{"compound": "Sc3InAlN5", "space_group": "R3m", "system": "+1% biaxial strain in the (0001) plane", "method": "DFT-PBEsol", "lattice strain perpendicular to the (0001) planes [%]": -0.453}
{"compound": "CrNiSb", "space_group": "P-62m, hexagonal", "system": "ε_biax = +1% in the (0001) plane", "method": "DFT-PBEsol", "lattice strain perpendicular to the (0001) planes [%]": -1.255}
{"compound": "Fe3PtNi4", "space_group": "R-3m, rhombohedral", "system": "ε_biax = +0.75% in the (0001) plane", "method": "DFT-PBEsol", "lattice strain perpendicular to the (0001) planes [%]": -0.418}
{"compound": "In3Ga2P2As3", "space_group": "R3m", "system": "+1% biaxial strain in the (0001) plane", "method": "DFT-r2SCAN", "lattice strain perpendicular to the (0001) planes [%]": -0.513}
{"compound": "In3GaO6", "space_group": "R3, rhombohedral", "system": "ε_biax = -1% in the (0001) plane", "method": "DFT-PBE", "lattice strain perpendicular to the (0001) planes [%]": 0.939}
{"compound": "RuCo5", "space_group": "P-3m1, trigonal", "system": "ε_biax = -3.6% in the (0001) plane", "method": "DFT-PBE", "lattice strain perpendicular to the (0001) planes [%]": 2.313}
{"compound": "Ti2CN", "space_group": "R-3m, rhombohedral", "system": "ε_biax = +1.5% in the (0001) plane", "method": "DFT (LDA)", "lattice strain perpendicular to the (0001) planes [%]": -0.885}
{"compound": "Ru3Co2Ga5", "space_group": "R-3m, rhombohedral", "system": "ε_biax = +1.5% in the (0001) plane", "method": "DFT-PBE", "lattice strain perpendicular to the (0001) planes [%]": -1.138}
{"compound": "TaMoS3Se", "space_group": "P3m1, trigonal", "system": "ε_biax = +1% in the (0001) plane", "method": "PBE+D3(BJ)", "lattice strain perpendicular to the (0001) planes [%]": -0.289}
{"compound": "HfZrSnS6", "space_group": "P3m1, trigonal", "system": "ε_biax = +1.5% in the (0001) plane", "method": "PBE+D3(BJ)", "lattice strain perpendicular to the (0001) planes [%]": -0.780}
{"compound": "ZnSnO3", "space_group": "R3c, rhombohedral", "system": "ε_biax = +1% in the (0001) plane", "method": "DFT-PBE", "lattice strain perpendicular to the (0001) planes [%]": -0.894}
{"compound": "paraelectric LiNbO3", "space_group": "R-3c", "system": "+1.5% biaxial strain in the (0001) plane", "method": "DFT (LDA)", "lattice strain perpendicular to the (0001) planes [%]": -1.126}
{"compound": "Hf2ZrSe6", "space_group": "P-3m1", "system": "+0.8% biaxial strain in the (0001) plane", "method": "PBE+D3(BJ)", "lattice strain perpendicular to the (0001) planes [%]": -0.312}
{"compound": "CdZnO2", "space_group": "P3m1, trigonal", "system": "ε_biax = +1.5% in the (0001) plane", "method": "DFT-PBE", "lattice strain perpendicular to the (0001) planes [%]": -1.420}
{"compound": "CoNi2Cu2", "space_group": "R3m, rhombohedral", "system": "ε_biax = +1% in the (0001) plane", "method": "DFT-PBE", "lattice strain perpendicular to the (0001) planes [%]": -0.616}
{"compound": "Au2CuSn3", "space_group": "P63/mcm, hexagonal", "system": "ε_biax = +1% in the (0001) plane", "method": "DFT-PBEsol", "lattice strain perpendicular to the (0001) planes [%]": -0.584}
{"compound": "B4 ZnO", "system": "ε_biax = +1.5% in the (0001) plane", "method": "DFT-PBEsol", "lattice strain perpendicular to the (0001) planes [%]": -1.590}
{"compound": "LiCuBi2S6", "space_group": "R3, rhombohedral", "system": "ε_biax = -1.2% in the (0001) plane", "method": "DFT-PBEsol", "lattice strain perpendicular to the (0001) planes [%]": 1.483}
{"compound": "CrMoC2", "space_group": "R-3m, rhombohedral", "system": "ε_biax = -1% in the (0001) plane", "method": "DFT-PBE", "lattice strain perpendicular to the (0001) planes [%]": 1.013}
{"compound": "Ge15Si", "space_group": "P3m1, trigonal", "system": "ε_biax = +2.4% in the (0001) plane", "method": "DFT-PBE", "lattice strain perpendicular to the (0001) planes [%]": -0.800}
{"compound": "211 MAX phase Zr2AlC", "system": "ε_biax = -1% in the (0001) plane", "method": "DFT-r2SCAN", "lattice strain perpendicular to the (0001) planes [%]": 0.550}
{"compound": "InGa2AlSe6", "space_group": "R3", "system": "+2.4% biaxial strain in the (0001) plane", "method": "DFT-PBEsol", "lattice strain perpendicular to the (0001) planes [%]": -1.851}
{"compound": "InGa3Se2S2", "space_group": "P3m1, trigonal", "system": "ε_biax = +3% in the (0001) plane", "method": "PBE+D3(BJ)", "lattice strain perpendicular to the (0001) planes [%]": -1.842}
{"compound": "berlinite (AlPO4)", "space_group": "P3121, trigonal", "system": "ε_biax = -0.8% in the (0001) plane", "method": "DFT-PBEsol", "lattice strain perpendicular to the (0001) planes [%]": 0.187}
{"compound": "LaYBr3Cl3", "space_group": "P-6, hexagonal", "system": "ε_biax = +0.75% in the (0001) plane", "method": "DFT-PBE", "lattice strain perpendicular to the (0001) planes [%]": -0.723}
{"compound": "TaNbC2", "space_group": "P-6, hexagonal", "system": "ε_biax = -1.6% in the (0001) plane", "method": "DFT-PBEsol", "lattice strain perpendicular to the (0001) planes [%]": 1.171}
{"compound": "In2GaAlO6", "space_group": "R3, rhombohedral", "system": "ε_biax = -1.2% in the (0001) plane", "method": "DFT-PBEsol", "lattice strain perpendicular to the (0001) planes [%]": 1.084}
{"compound": "FeNbSe4", "space_group": "P-6m2, hexagonal", "system": "ε_biax = +1.2% in the (0001) plane", "method": "rev-vdW-DF2", "lattice strain perpendicular to the (0001) planes [%]": -0.589}
{"compound": "GaB5N5P", "space_group": "P3m1, trigonal", "system": "ε_biax = +2.4% in the (0001) plane", "method": "DFT-PBE", "lattice strain perpendicular to the (0001) planes [%]": -0.504}
{"compound": "GdAgS2", "space_group": "R3m, rhombohedral", "system": "ε_biax = -2.4% in the (0001) plane", "method": "DFT-PBE", "lattice strain perpendicular to the (0001) planes [%]": 3.496}
{"compound": "WMoN2", "space_group": "P3m1, trigonal", "system": "ε_biax = +1% in the (0001) plane", "method": "DFT-r2SCAN", "lattice strain perpendicular to the (0001) planes [%]": -0.561}
{"compound": "Si2CGe", "space_group": "R3m, rhombohedral", "system": "ε_biax = -1% in the (0001) plane", "method": "DFT-PBE", "lattice strain perpendicular to the (0001) planes [%]": 0.723}